Computed values

With LAK on r2SCAN geometries, we obtain for a Zn atom (bonded to 3 O; to 4 O without the defect; 1.84 Å from the defect) at an O vacancy (charge 0; the missing O was bonded to 1 In and 2 Zn; nearest metals In at 1.8 Å, Zn at 1.8 Å, Zn at 2.2 Å, Zn at 2.8 Å and In at 3.4 Å) in amorphous In-Ga-Zn oxide (In:Ga:Zn = 1:1:2) (remark: such values missed their lab check; a learned potential made the glass) a ⁶⁷Zn C_Q of 25.2 MHz.
Calculations on a Zn atom (bonded to 4 O; 2.49 Å from the defect) at an O vacancy holding one H (charge +1; as H on metal; the missing O was bonded to 1 In and 3 Zn; nearest metals Zn at 1.7 Å, In at 2.1 Å, Zn at 2.2 Å, Zn at 2.5 Å and Zn at 3.1 Å) in amorphous In-Zn oxide (In:Zn = 1:3) with r2SCAN meta-GGA (remark: such values missed their lab check; a learned potential made the glass; the sign means little, as η is near 1) yield a ⁶⁷Zn C_Q of 18.5 MHz and a quadrupole asymmetry parameter η of 0.96.
With r2SCAN meta-GGA, we obtain for a Zn atom (bonded to 4 O at 1.88 to 2.20 Å) in am-InGaZnO$_4$ (defect-free, quenched sample 5) (remark: such values missed their lab check; a learned potential made the glass) a ⁶⁷Zn C_Q of 33.4 MHz and a quadrupole asymmetry parameter η of 0.87.
Calculations on a Zn atom (bonded to 4 O at 1.93 to 2.04 Å) in amorphous In-Ga-Zn oxide (In:Ga:Zn = 5:1:6) (defect-free, quenched sample 4) with r2SCAN with semicore states (remark: such values missed their lab check; a learned potential made the glass) yield a ⁶⁷Zn C_Q of -20.7 MHz.
With LAK on r2SCAN geometries, we obtain for a Zn atom (bonded to 4 O at 1.89 to 2.06 Å) in a-In–Ga–Zn–O with cation ratio In:Ga:Zn = 4:2:3 (defect-free, quenched sample 1) (remark: such values missed their lab check; a learned potential made the glass) a ⁶⁷Zn C_Q of 24.6 MHz.
Calculations on a Zn atom (bonded to 4 O; to 5 O without the defect; 2.12 Å from the defect) at an O vacancy (charge 0; the missing O was bonded to 4 Zn; nearest metals Zn at 1.7 Å, Zn at 1.8 Å, Zn at 2.0 Å, Zn at 2.1 Å and Zn at 2.8 Å) in a-In–Ga–Zn–O with cation ratio In:Ga:Zn = 1:1:4 with LAK on r2SCAN geometries (remark: such values missed their lab check; a learned potential made the glass) yield a ⁶⁷Zn C_Q of 14.8 MHz.
With r2SCAN meta-GGA, we obtain for a Zn atom (bonded to 4 O; 2.28 Å from the defect) at an O vacancy (charge +2; the missing O was bonded to 1 In and 3 Zn; nearest metals Zn at 2.3 Å, Zn at 2.3 Å, Zn at 2.5 Å, In at 2.5 Å and Zn at 3.0 Å) in amorphous indium zinc oxide with an atomic In:Zn ratio of 1:1 (remark: such values missed their lab check; a learned potential made the glass; the sign means little, as η is near 1) a ⁶⁷Zn C_Q of -18.6 MHz and a quadrupole asymmetry parameter η of 0.96.
With LAK on r2SCAN geometries, we obtain for a Zn atom (bonded to 4 O; 3.66 Å from the defect) at an O vacancy holding two H (charge +2; as one H on metal and a hydroxyl; the missing O was bonded to 1 In, 1 Ga and 2 Zn; nearest metals Ga at 1.9 Å, Zn at 2.0 Å, Zn at 2.2 Å, In at 3.1 Å and Ga at 3.5 Å) in amorphous In-Ga-Zn oxide (In:Ga:Zn = 1:3:6) (remark: such values missed their lab check; a learned potential made the glass) a ⁶⁷Zn C_Q of 38.3 MHz.
With LAK on r2SCAN geometries, we obtain for a Zn atom (neighbours O at 1.92, 1.94, 1.97 and 2.17 Å; nearest metal Ga at 2.91 Å; 2.41 Å from the defect) at interstitial H (charge +1; as a hydroxyl; nearest metals Zn at 2.3 Å, Zn at 2.4 Å, Ga at 2.5 Å, Zn at 2.5 Å and Zn at 2.6 Å) in amorphous Ga-Zn oxide (Ga:Zn = 1:2) (remark: such values missed their lab check; a learned potential made the glass) a ⁶⁷Zn C_Q of 23.1 MHz and a quadrupole asymmetry parameter η of 0.32.
Calculations on a Zn atom (bonded to 4 O; 3.72 Å from the defect) at interstitial H (charge -1; as H on metal; nearest metals Zn at 1.6 Å, Ga at 1.8 Å, In at 3.0 Å, Zn at 3.5 Å and In at 3.5 Å) in amorphous In-Ga-Zn oxide (In:Ga:Zn = 2:1:2) with HSE06 on r2SCAN geometries (remark: such values missed their lab check; a learned potential made the glass; usually not the lowest form at this charge; includes a lasting rearrangement of the glass) yield a ⁶⁷Zn C_Q of 13.4 MHz.
Calculations on a Zn atom (bonded to 4 O at 1.92 to 2.04 Å) in amorphous In-Ga-Zn oxide (In:Ga:Zn = 2:1:1) (defect-free, quenched sample 4) with HSE06 on r2SCAN geometries (remark: such values missed their lab check; a learned potential made the glass) yield a ⁶⁷Zn C_Q of -20.1 MHz.
Calculations on a Zn atom (bonded to 4 O; 3.69 Å from the defect) at an O vacancy (charge +2; the missing O was bonded to 2 Ga and 1 Zn; nearest metals Zn at 2.2 Å, Ga at 2.3 Å, Ga at 2.3 Å, Ga at 3.0 Å and Ga at 3.2 Å) in amorphous In-Ga-Zn oxide (In:Ga:Zn = 1:2:1) with r2SCAN meta-GGA (remark: such values missed their lab check; a learned potential made the glass; the sign means little, as η is near 1) yield a ⁶⁷Zn C_Q of 23.1 MHz and a quadrupole asymmetry parameter η of 0.90.
With r2SCAN with semicore states, we obtain for a Zn atom (bonded to 4 O at 1.92 to 1.99 Å) in amorphous indium zinc oxide with an atomic In:Zn ratio of 1:5 (defect-free, quenched sample 1) (remark: such values missed their lab check; a learned potential made the glass) a ⁶⁷Zn C_Q of 11.9 MHz.
Calculations on a Zn atom (bonded to 4 O; 2.65 Å from the defect) at interstitial H (charge -1; as H on metal; nearest metals Zn at 1.6 Å, In at 1.9 Å, Zn at 2.7 Å, Zn at 2.8 Å and Zn at 2.8 Å) in amorphous indium zinc oxide with an atomic In:Zn ratio of 1:2 with LAK on r2SCAN geometries (remark: such values missed their lab check; a learned potential made the glass; the structure isn't a minimum in HSE06; usually not the lowest form at this charge) yield a ⁶⁷Zn C_Q of 17.0 MHz.
With r2SCAN meta-GGA, we obtain for a Zn atom (bonded to 4 O; 3.91 Å from the defect) at interstitial H (charge -1; as H on metal; nearest metals Zn at 1.6 Å, Zn at 1.8 Å, Zn at 2.6 Å, Ga at 2.9 Å and Zn at 3.2 Å) in amorphous gallium zinc oxide with an atomic Ga:Zn ratio of 1:5 (remark: such values missed their lab check; a learned potential made the glass; usually not the lowest form at this charge) a ⁶⁷Zn C_Q of 16.3 MHz and a quadrupole asymmetry parameter η of 0.42.
Calculations on a Zn atom (bonded to 4 O at 1.86 to 2.32 Å) in a-In–Ga–Zn–O with cation ratio In:Ga:Zn = 5:1:3 (defect-free, quenched sample 1) with r2SCAN with semicore states (remark: such values missed their lab check; a learned potential made the glass; the sign means little, as η is near 1) yield a ⁶⁷Zn C_Q of 44.5 MHz.